Li2 Pt1(21-30) (#191) by r²SCAN → work function Φ 3.18 eV
S5 Sc6 Si1(131) (#12) by r²SCAN → work function Φ 2.98 eV
Al1 Hf3 N1(130) (#63) by r²SCAN → work function Φ 3.93 eV
Sc6SbSe4 (C2/m), (131) surface by r²SCAN → work function Φ 3.12 eV
Ru1 Zr4(210) (#87) by r²SCAN → work function Φ 4.02 eV
Na2 Pt4 Sb3(010) (#64) by r²SCAN → work function Φ 4.08 eV
Hf2Pt3Zn (P-3m1), (0001) surface by r²SCAN → work function Φ 4.63 eV
1T-lithium titanium disulfide(10-13) by r²SCAN+rVV10 → work function Φ 3.64 eV